Computed values

Compound, Space group, System, Method, Result
LuMn4Si2, "Cmmm, No. 65", -, "a learned potential, on a structure that the potential relaxed and DFT didn't", "volume by a learned potential, on a structure that it relaxed and DFT didn't 13.83 Å³ per atom; formation energy by a learned potential, on a structure that it relaxed and DFT didn't -0.400 eV per atom; energy above rivals by a learned potential, on a structure that it relaxed and DFT didn't 22 meV per atom"
Ti6RhZn, Pm-3, -, PBE, energy of formation -0.26 eV per atom
CoO4V, "Cmcm, No. 63", -, r²SCAN, density 4.55 g/cm³; energy above competing phases 21 meV/atom; cohesive energy 5.44 eV/atom
Bi2Si2O7, P-1, "gap: HSE06, wavelength: 589, thickness: 500", r²SCAN, computed Kane energy of the transition across the least direct gap 0.20 eV
F6NaRhTl2, "Fm-3m, No. 225", -, r²SCAN, energy of formation -2.19 eV per atom
Cs3CoO3(O3), C2/m, -, r2SCAN+U, largest atomic moment 2.84 μB; magnetisation 0.00 T; lead of parallel spins over the best other order -175 meV per magnetic atom
CeGdNi4, "F-43m, No. 216", -, r²SCAN, volume 15.2 Å³ per atom
AgCs2F6Fe, "Fm-3m, No. 225", transition: Néel, "r2SCAN+U fit to orders, mean field", mean-field Néel temperature by the fit to orders 11 K
AlTaV, "Cmcm, No. 63", -, r²SCAN, density 9.33 g/cm³; cohesive energy 5.66 eV/atom; states at Fermi level 0.84 per eV per atom
Ba5F10H2S3, "P1, No. 1", -, r2SCAN+rVV10, density 4.27 g/cm³; energy above competing phases 53 meV/atom; cohesive energy 4.83 eV/atom
Li5GdBi3, R-3m, -, PBE, volume 23.8 Å³ per atom
La2CrO5, Pnma, -, r2SCAN+U, largest atomic moment 1.57 μB; magnetisation 0.00 T; lead of parallel spins over the best other order -1.1 meV per magnetic atom
MnO6Si2Sr, "I4/m, No. 87", -, r2SCAN+U, largest atomic moment 4.08 μB; magnetisation 0.00 T; lead of parallel spins over the best other order -40 meV per magnetic atom
Al2CoRe, "Fm-3m, No. 225", -, r²SCAN, bulk modulus 204 GPa
CdCl2P4Si4, "P63mc, No. 186", -, r2SCAN+rVV10, volume 21.5 Å³ per atom
Li5Ni2H13, P4/m, -, r²SCAN, density 1.59 g/cm³; energy above competing phases 84 meV/atom; cohesive energy 2.58 eV/atom